We ran DFT-PBEsol on HfV6Ga6 (space group Immm) (remark: doubtful: it relaxed to a cell whose proportions differ from the given one's by over 8%) and found that its average DOS within approximately ±0.4 eV of the Fermi level is 0.843 states/eV per atom.
We ran rev-vdW-DF2 on a platinum-for-palladium substitution (site 2 of 3) in rhombohedral Zr3Pd4 (space group R-3, rhombohedral) (on 1 of 16 sublattice sites) and found that its average DOS within approximately ±0.4 eV of the Fermi level is 0.788 states/eV per atom.
We ran r2SCAN+rVV10 on α′-CoFe and found that its average DOS within approximately ±0.4 eV of the Fermi level is 0.418 states/eV per atom, its spin polarisation of the electronic states near the Fermi level is -36.53 % and its maximum site-projected spin moment is 3.078 μ_B. When it is measured, the ordered moment is 2.9 μB (for Fe, ordered alloy, neutron diffraction and magnetometer).
We ran DFT-r2SCAN on Ti2HfIr2CoAlGa (space group I212121) and found that its average DOS within approximately ±0.4 eV of the Fermi level is 0.675 states/eV per atom and its mixing energy relative to Ti2HfIr2CoAl2 and Ti2HfIr2CoGa2 in the P-4m2 structure is 2.868 meV/atom.
When orthorhombic CPb3 (space group Pmmn, orthorhombic) is calculated with rev-vdW-DF2, the average DOS within approximately ±0.4 eV of the Fermi level is 0.452 states/eV per atom.
We ran r2SCAN-L on a tin-for-zirconium substitution in rhombohedral Zr2ZnN (space group R-3m, rhombohedral) (on 1 of 14 sublattice sites) and found that its average DOS within approximately ±0.4 eV of the Fermi level is 0.474 states/eV per atom.
When monoclinic Ti2CoAu (space group P2_1/m, monoclinic) is calculated with DFT-r2SCAN, the average DOS within approximately ±0.4 eV of the Fermi level is 0.784 states/eV per atom.
When CaYPd6 (space group P-6m2) is calculated with r2SCAN+SOC, the average DOS within approximately ±0.4 eV of the Fermi level is 0.673 states/eV per atom.
We ran DFT-PBEsol on a mercury-for-gold substitution in hexagonal Ti3Ni2Au3 (space group P-62m, hexagonal) (on 1 of 9 sublattice sites) and found that its average DOS within approximately ±0.4 eV of the Fermi level is 0.931 states/eV per atom.
When Ta2W3 (space group P4/mmm) is calculated with OFR2, the average DOS within approximately ±0.4 eV of the Fermi level is 0.603 states/eV per atom.
When tetragonal Sr2Pt4Ga3Sn (space group P-4m2, tetragonal) is calculated with DFT-HSE06, the average DOS within approximately ±0.4 eV of the Fermi level is 0.398 states/eV per atom.
When a neutral missing aluminum atom (6-fold site) in rhombohedral In6Al7 (space group R-3m, rhombohedral) (calculated in a cell of 26 atoms) is calculated with mBEEF, the average DOS within approximately ±0.4 eV of the Fermi level is 0.397 states/eV per atom.
We ran r2SCAN+SOC on a neutral copper-on-ruthenium antisite in tetragonal Ru2NiCu (space group P4/mmm, tetragonal) (calculated in a cell of 36 atoms) and found that its average DOS within approximately ±0.4 eV of the Fermi level is 1.142 states/eV per atom.
We ran DFT-PBEsol on a neutral missing silicon atom (site 1 of 9) in trigonal Sn2Si9C (space group P3m1, trigonal) (calculated in a cell of 36 atoms) (remark: doubtful: a label or description may not fit the structure that was computed) and found that its average DOS within approximately ±0.4 eV of the Fermi level is 0.159 states/eV per atom.
When a neutral missing indium atom (site 3 of 4) in orthorhombic In7As5Sb2 (space group Immm, orthorhombic) (calculated in a cell of 28 atoms) is calculated with DFT-r2SCAN, the average DOS within approximately ±0.4 eV of the Fermi level is 0.558 states/eV per atom.
We ran DFT-PBEsol on orthorhombic FeAg3F7 (space group Cmmm, orthorhombic) (remark: not the ground state) and found that its average DOS within approximately ±0.4 eV of the Fermi level is 0.530 states/eV per atom, its spin polarisation of the electronic states near the Fermi level is 37.84 % and its maximum site-projected spin moment is 3.808 μ_B.
We ran DFT-HSE06 on trigonal TiMo3N4 (space group P3m1, trigonal) and found that its average DOS within approximately ±0.4 eV of the Fermi level is 0.315 states/eV per atom.
We ran DFT-PBEsol on a zirconium-for-niobium substitution (site 3 of 3) in tetragonal BaNb7O9 (space group P4/mmm, tetragonal) (on 1 of 14 sublattice sites) and found that its average DOS within approximately ±0.4 eV of the Fermi level is 0.271 states/eV per atom.
When a hafnium-for-titanium substitution (14-fold site) in trigonal Ti10Sn7 (space group P-31m, trigonal) (on 1 of 20 sublattice sites) is calculated with DFT-r2SCAN, the average DOS within approximately ±0.4 eV of the Fermi level is 0.812 states/eV per atom.
When a neutral H interstitial in BaCaZnIn (space group F-43m) (32-atom cell) is calculated with DFT-HSE06, the average DOS within approximately ±0.4 eV of the Fermi level is 0.568 states/eV per atom.
We ran DFT-PBEsol on Yb9Si14Ge (space group R3) and found that its average DOS within approximately ±0.4 eV of the Fermi level is 3.124 states/eV per atom.
When a gallium-for-platinum substitution in monoclinic PtPdNi2Ge4 (space group Pm, monoclinic) (on 1 of 4 sublattice sites) is calculated with SCAN+rVV10, the average DOS within approximately ±0.4 eV of the Fermi level is 0.346 states/eV per atom.
We ran DFT-r2SCAN on tetragonal Sc2IrO6 (space group P4_2/mnm, tetragonal) and found that its average DOS within approximately ±0.4 eV of the Fermi level is 0.585 states/eV per atom.
When a neutral missing zirconium atom in monoclinic Zr2Ti6Si7Ge (space group Cm, monoclinic) (calculated in a cell of 32 atoms) is calculated with DFT-r2SCAN, the average DOS within approximately ±0.4 eV of the Fermi level is 0.453 states/eV per atom.
We ran DFT-r2SCAN on a neutral Ag interstitial in Ag3CuIn8 (space group P422) (24-atom cell) and found that its average DOS within approximately ±0.4 eV of the Fermi level is 0.324 states/eV per atom.
When TaTi15Ru12Cu4 (space group Fmmm) is calculated with DFT-HSE06, the average DOS within approximately ±0.4 eV of the Fermi level is 0.396 states/eV per atom.
When a tin-for-germanium substitution (next to 3 Hf and 6 Ru) in monoclinic HfRuGe (space group Cc, monoclinic) (on 1 of 12 sublattice sites) is calculated with DFT-PBEsol, the average DOS within approximately ±0.4 eV of the Fermi level is 0.383 states/eV per atom.
When Sc3CoAg2 (space group Cmmm) is calculated with DFT (LDA), the average DOS within approximately ±0.4 eV of the Fermi level is 0.800 states/eV per atom.
We ran GAM on Co5Pd3 (space group I4/mmm) and found that its average DOS within approximately ±0.4 eV of the Fermi level is 1.145 states/eV per atom, its spin polarisation of the electronic states near the Fermi level is -77.78 % and its maximum site-projected spin moment is 1.980 μ_B.
When orthorhombic Cu2In (space group Cmcm, orthorhombic) is calculated with SG4, the average DOS within approximately ±0.4 eV of the Fermi level is 0.278 states/eV per atom.
When cubic Li3BaNb4O12 (space group Im-3, cubic) is calculated with DFT-HSE06, the average DOS within approximately ±0.4 eV of the Fermi level is 0.126 states/eV per atom.
When a magnesium-for-indium substitution in trigonal AgZnIn (space group P3m1, trigonal) (on 1 of 9 sublattice sites) is calculated with DFT-HSE06 (remark: doubtful), the average DOS within approximately ±0.4 eV of the Fermi level is 0.259 states/eV per atom.